Calculated properties

Compound, Space group, Case, Functional, Result
In3AlSb4, #38, -, DFT-r2SCAN, length of lattice vector a 4.575 Å; length of lattice vector b 9.142 Å; unit-cell parameter c 12.88 Å; density 5.291 g cm⁻³; average nearest-neighbour interatomic distance 2.757 Å; average nearest-neighbor distance around Sb (CN = 4) 2.798 Å
BaRuIrGe2, #119, "(100) slab, 4.3 Å thick film", DFT-r2SCAN, surface energy per unit area 1.45 J/m²